DFT results

compound	symmetry	case	method	remark	result
diamond cubic Si	-	arsenic-vacancy complex, charge 0, spin 1/2, about Cs symmetry, nucleus: Si with 4 Si at 2.36 Å, 5.92 Å from the atom with the most spin, mean of 2 alike	PBEsol on HSE06 geometries	the isotropic part lacks core polarization	²⁹Si isotropic hyperfine coupling constant -13.1 MHz; anisotropic part b of the silicon-29 hyperfine interaction (where A∥ = a + 2b) -1.91 MHz
cluster of 2 Mo atoms on W(110) precovered with 0.5 ML of O at threefold sites in a (2×1) pattern	-	best structure found, including reacted configurations	RPBE	the same calculation in r2SCAN+rVV10 missed its lab check; it reacts with the surface, and a lower structure may well be missing	energy gain per atom on clustering of isolated adatoms (positive if clustering is favourable) 1.25 eV; formation energy per atom relative to the bulk metal 1.01 eV; binding energy per atom relative to free atoms (positive = bound) 4.64 eV
gaseous RuF(CO)4	-	name: tetracarbonylfluororuthenium	ωB97X-D3(BJ)	-	ZPE correction 0.949 eV
low-density amorphous InGaZnO4 (4.75 g/cm³)	-	O atom (neighbours Zn at 1.87 Å (which has 4 O), In at 2.03 Å (4 O), In at 2.05 Å (5 O); 2.51 Å from the defect) at an O vacancy holding one H (charge +1; as H on metal; the missing O was bonded to 3 In; nearest metals In at 2.2 Å, In at 2.2 Å, In at 3.0 Å, Zn at 3.2 Å and In at 3.7 Å)	DFT (r2SCAN)	not checked against measurements; a learned potential made the glass; without the cell's charged background, about 0.2 eV higher per unit of positive charge; with the core hole its sign may differ	initial-state O 1s core-level shift (CLS) from the mean O binding energy in the defect-free film -0.03 eV; O 1s BE shift (initial state only, same atom, defective minus pristine) 0.48 eV
cubic Rh	Fm-3m, No. 225	freestanding 1.14 nm (100) film, 6 atomic layers thick, [011] transport direction, T = 300 K	DFT (r2SCAN)	not checked against measurements	ballistic-limit G/W 27.2 G₀/nm; G_ballistic/A 1.84 ×10¹⁵ S/m²; ballistic conductance per area normalized to the bulk value 0.797; bulk-normalized conductivity (CRTA, same τ as bulk) 0.617
SiH2I2 + HCOOH → SiH2IOCHO + HI (gas-phase protonolysis)	-	-	transition-state theory with Eckart tunneling on ωB97M-V//ωB97X-D3(BJ)	this method missed its lab check on rates	log10 per-collision reaction probability (HPL, 100 °C) -14.7; log10 per-collision reaction probability (HPL, 200 °C) -12.7; log10 per-collision reaction probability (HPL, 300 °C) -11.4; log10 per-collision reaction probability (HPL, 400 °C) -10.5
wurtzite ZnO	P63mc, No. 186	sodium at an interstitial site, ground-state configuration along the migration path	hybrid DFT (HSE06)	a rival form or path lies close; not checked against measurements	relaxation volume of the defect with charge +1, electron chemical potential at the VBM 10.6 Å^3; relaxation volume for q = +1, EF at the CBM 13.2 Å^3
clean cobalt (0001) surface	-	ordered monolayer of the thiol C12H23F3S (R-SH → RS* + ½ H2, R = 12,12,12-trifluorododecyl), 3.81 molecules/nm², 1 per cell	optB88-vdW on rev-vdW-DF2 geometries	not checked against measurements; noisy by about 0.05 eV	work function Φ of the uncoated substrate 5.23 eV
Mo5Si3	I4/mcm	(100) surface, outer planes as cut: Si2/Mo2/Mo2Si2/Mo2 at depths of 0.0/0.9/1.6/2.4 Å, axes: 9.7 × 9.7 × 4.9 Å	optB88-vdW//rev-vdW-DF2	not checked against measurements	surface formation energy (at mid-range chemical potentials) 2.2 J m⁻²
amorphous SiO2 with 4.1 OH per nm²	-	HfCl4 adsorbed on a full inhibitor layer of tris(dimethylamino)(methyl)silane (bound by SiMe(NMe2)3 + H* → SiC5H15N2* + C2H7N; 1.4 per nm²), less one molecule per cell,, 1.45 nm² cell, gas at 10 Pa	transition-state theory on r2SCAN+rVV10	not checked against measurements; one patch of a glass that a learned potential made; the slab has a lower form; with estimated vibrations	common logarithm of the fraction of sites occupied by the intact molecule at equilibrium at 250 °C, disregarding reactions -0.2
a shorted capacitor of tetragonal (P4mm) PbTiO3 (001) between Co-ended CoAl(001) electrodes	-	17 cation planes thick, ending in PbO, CsCl-type CoAl strained to fit the film, abrupt single-domain model	RPBE on r2SCAN+rVV10 geometries	not checked against measurements; sensitive to spin; carriers spilled into the film in r2SCAN+rVV10, so barriers and fields reflect a pinned band edge, not the interface	out-of-plane electric field E_film (negative if opposed to the polarization P) -2.3 MV/cm
C at the coincidence interface of Cu(111) with N-terminated wurtzite AlN(000-1)	-	one solute atom per 0.72 nm², matched at 13:9 surface cells, rotated by 13.9°, AlN strained by -2.2% and -2.2%	DFT (r2SCAN)	this method missed its lab check; an idealized interface, with no sites tried inside the AlN; may not be fully relaxed; the conductor would break within itself first; the fracture surfaces are metastable	Rice-Wang ΔW_sep per solute, solute retained on the cleaved Cu surface (< 0 embrittling) -0.89 eV; solute-induced change in work of separation, with the solute on the Cu side after fracture -0.20 J m⁻²
SrPdSn3	I4mm	r2SCAN structure	LAK + Boltzmann transport with a constant mean free path	the same calculation in r2SCAN missed its lab check	1/(e·abs(mean RH)) at 295 K 4.70 ×10²² cm⁻³; Hall mobility at 295 K divided by the mean free path in nm 0.691 cm2/V·s
amorphous multicomponent oxide with In, Ga and Zn cations in a mole ratio of 4:1:1	-	O atom (bonded to 4 In at 2.16 to 2.28 Å), quenched structure 2, no defects	LAK on r2SCAN geometries	such values missed their lab check; a learned potential made the glass	¹⁷O quadrupole coupling constant (C_Q) 2.58 MHz
native oxide of molybdenum, modeled as amorphous MoO3 with 4.1 OH per nm²	-	reaction O-H* + MoO2Cl2 → O-MoOCl2(OH)*, 1.46 nm² of surface per supercell	r2SCAN+rVV10	not checked against measurements; one patch of a glass that a learned potential made	reaction energy from the separated reactants to the adsorbed products, with the surface annealed -0.45 eV
C dangling bond (three Si back bonds) near the interface of SiO2 with the polar faces of 4H-SiC	-	0.8 Å into the 4H-SiC from interface 2, the C face, (000-1), of 4H-SiC against SiO2, total charge 0, reaction: C• + H2O → C-OH + H	DFT (r2SCAN)	one path at one site in one model; not checked against measurements	Ea (forward) 2.35 eV; energy of the transition state relative to the final state 0.70 eV; reaction energy ΔEr (EFS − EIS) 1.66 eV
Zr-doped rutile TiO2 (1 Zr replacing Ti in 8 formula units)	-	(001) film at -2% biaxial strain, space group C2, the ideal rutile cell's axes a ≤ b, single domain at 0 K and fixed strain	DFT (LDA)	the same calculation in r2SCAN+rVV10 missed its lab check; functionals disagree on whether it's polar; the cell is polar, so this may be a frozen ferroelectric's response; undoped rutile TiO2 comes out much too soft	smallest principal static dielectric constant εs,min 94.2; intermediate principal static dielectric constant 183; static dielectric constant κ along the highest-permittivity principal axis 283
amorphous Si3N4 slab bearing 4.3 NH2 and 4.3 NH per square nanometer of surface	-	etch step (*N)3Si(NH2) + HF(g) + H2O(g) → (*N)3SiF + H2O(g) + NH3(g) (HF replacing NH2, with H2O as the proton's relay), at the Si atom initially coordinated to four N atoms at 1.72, 1.75, 1.77 and 1.77 Å, breaking the 1.72 Å bond, 1.16 nm² supercell	r2SCAN+rVV10	not checked against measurements; its edge-sharing tetrahedra may be unusually reactive; one patch of a glass that a learned potential made; one site of one small amorphous model; the surface is metastable, as it has a lower form	ΔE (separated reactants → separated products) -1.06 eV; final-state energy relative to the separated reactants (products still adsorbed) -2.05 eV; product desorption energy (total for both gas molecules) 0.99 eV
freestanding (11-20)-oriented film of wurtzite AlN (P63mc, 16 cation layers thick)	-	without adsorbed species	r2SCAN+rVV10	not checked against measurements	polar displacement at the film center normalized to the bulk value (along the bulk polar direction) 100 %; in-plane cation–anion polar displacement magnitude δ∥ at the film center 0.588 Å; size of the out-of-plane polar shift between the cation and anion sublattices in the middle of the film 0.000 Å
gaseous CoC4O4 in the saturated vapor over solid Co2(CO)8	-	P21/m molecular crystal with 4 formula units in the primitive unit cell	rev-vdW-DF2	this method missed its lab check on differences between like compounds; melting and decomposition are ignored; this method overstates metal-organics' vapor pressures, on average over tenfold; this functional's sublimation energies depend on the pseudopotentials	mole fraction at the temperature giving a vapor pressure of 1 Torr 8.6e-10
atomic Ni adsorbed on Ni/Si-terminated NiSi(111) precovered with 13.0 Si per nm²	-	slab area 1.16 × 10⁻¹⁴ cm² per cell	rev-vdW-DF2	-	minimum bond length from adsorbed-species nickel to surface silicon 2.27 Å; shortest Ni(adsorbate)–Ni(surface) bond length 2.59 Å
orthorhombic CaGa	Cmcm, No. 63	at the r2SCAN equilibrium geometry, lattice constants ordered a < c < b	LAK + Boltzmann transport with a constant mean free path	the same calculation in r2SCAN missed its lab check; the lattice has imaginary phonons at 295 K in one or more functionals; so anisotropic that a polycrystal's value can lie far from the mean	weak-field ordinary Hall coefficient at 295 K with the magnetic field along the a axis 16.4 ×10⁻¹⁰ m³/C; ordinary Hall coefficient R0 at 295 K in a weak field parallel to b (negative for electron-like carriers) -1.02 ×10⁻¹⁰ m³/C; RH (ordinary, B → 0, B ∥ c, T = 295 K, negative if electron-like) -1.38 ×10⁻¹⁰ m³/C; orientation-averaged normal Hall coefficient at 295 K (low field, negative for n-type conduction) 4.67 ×10⁻¹⁰ m³/C
bixbyite Y2O3	-	oxygen vacancy, total magnetization (μB): 1 for q = +1, 0 for q = 0	DD-r2SCAN	such values missed their lab check	lattice relaxation energy in charge state +1, starting from the relaxed structure of charge state 0 0.81 eV; SHR in charge state +1, from the geometry of charge state 0 17; effective phonon energy ħΩ in charge state +1, along the +1/0 configuration coordinate 38 meV; lattice relaxation energy in charge state 0, starting from the relaxed structure of charge state +1 0.79 eV; SHR in charge state 0, from the geometry of charge state +1 17; effective phonon energy ħΩ in charge state 0, along the +1/0 configuration coordinate 38 meV
P-doped silica glass (PSG, atomic P/Si = 1/8, Si32P4O74 supercell)	-	reaction P=O + HF → P(F)-OH of one molecule with one P=O bond, at one 1.46 Å P=O bond of the attacked PO4 unit, selected for low transition-state energy, the doubly bonded O bound to 1 P	PBE0-D3(BJ) on r2SCAN+rVV10 geometries	the glass is a bond-switching model; the highest of 2 saddles	calculated Eg(Γ) at the transition state 7.25 eV
gas-phase dissociative attachment (e + Co(C2H4) → C2H4 + Co⁻)	-	-	r2SCAN-D4//ωB97X-D3(BJ)	not checked against measurements; a ground state's spin is unsure	0 K thermochemical threshold energy 0.20 eV
amorphous multicomponent oxide with In, Ga and Zn cations in a mole ratio of 1:3:6	-	O atom (neighbours Ga at 1.90 Å (which has 3 O), Zn at 2.00 Å (4 O), Zn at 2.04 Å (5 O), Zn at 2.04 Å (4 O); 2.76 Å from the defect) at an O vacancy (charge +1; the missing O was bonded to 1 Ga and 3 Zn; nearest metals Ga at 1.6 Å, Zn at 2.0 Å, Zn at 2.0 Å, Zn at 2.6 Å and Zn at 3.5 Å)	HSE06 on r2SCAN geometries	a learned potential made the glass; this form is never the stable one in HSE06	s-like net spin within the atom's PAW radius 0.005 electrons; p-orbital spin population in the atom's PAW sphere 0.045 electrons
one Cs atom on a defect-free, freestanding hexagonal SiO2 bilayer	-	-	RPBE on r2SCAN+rVV10 geometries	the same calculation in r2SCAN+rVV10 missed its lab check	binding energy at the most stable site, relative to the free atom (positive = bound) 0.15 eV; energy at the penetration transition state, referenced to the free atom 3.43 eV
CCHCH2CC adsorbed on Ru(0001)	-	-	r2SCAN+rVV10//rev-vdW-DF2	the same calculation in rev-vdW-DF2 missed its lab check	energy of formation from CH4(g) and H2(g) 5.19 eV
bilayer of α-In2Se3 (fourfold side up) on α-In2Se3 (fourfold side down) midway between AbBcA BaCcB and AbBcA CbAaC stacking	-	strain: -4% biaxial, stacking order: bottom → top, anions: uppercase	optB86b-vdW	not checked against measurements; a layer's own planes slip at some shifts, so it may keep its form only by symmetry; sensitive to the choice of valence shells	stacking energy ΔE_stack relative to the AbBcA BaCcB registry 18.36 meV per unit cell; spacing of the atomic planes bounding the van der Waals gap 3.140 Å
gas-phase reaction MoO2Cl2 + NH3 → MoO2Cl(NH2) + HCl	-	-	transition-state theory on PBE0-D3(BJ)	not checked against measurements; the barrier from the reactants' complex may be much higher	log10 of the pseudo-first-order rate coefficient (s⁻¹) at 200 °C under 100 Pa of the co-reactant -4.1; log10 of the pseudo-first-order rate coefficient (s⁻¹) at 300 °C under 100 Pa of the co-reactant -2.8; log10 of the pseudo-first-order rate coefficient (s⁻¹) at 400 °C under 100 Pa of the co-reactant -2.0
the aqueous equilibrium [Fe(H2O)6]²⁺ + H3SiO4⁻ ⇌ [Fe(H3SiO4)(H2O)5]⁺ + H2O	-	ligand, in any protonation state: silicate	LC-ωPBE-D3(BJ)/SMD//B3LYP-D4 with no outer waters	the same calculation in ωB97M-V/SMD missed its lab check; the method's mean absolute error on like measurements is 8.8 log units	log10 of the association constant at 25 °C 10.8
Li–Ne pair (neutral atoms, isolated)	-	most stable electronic state found, plus sign indicates excess positive charge on the Ne side	scalar-relativistic r2SCAN	-	dipole moment at a separation of 0.05 Å -0.01 D; dipole moment at a separation of 0.07 Å 0.11 D; dipole moment at a separation of 0.1 Å 0.45 D; dipole moment at a separation of 0.125 Å 0.55 D; dipole moment at a separation of 0.15 Å 0.36 D; dipole moment at a separation of 0.2 Å -0.28 D